compound, space group, functional, result
LaSnTaO6, P21/m, r2SCAN+rVV10, heat of formation -3.01 eV per atom
YCuS2, P21/c, r2SCAN meta-GGA, total magnetic moment per atom 0.00 Bohr magnetons per atom
Cu2Sn2O5, P1, r2SCAN+rVV10, crystal density 7.06 g/cm^3; decomposition energy (negative if stable) 63 meV/atom; atomization energy per atom 4.69 eV per atom; N(EF) 0.07 per eV per atom
Mg2Zn2SiN4, Pbca, r2SCAN+rVV10, total magnetic moment per atom 0.00 Bohr magnetons per atom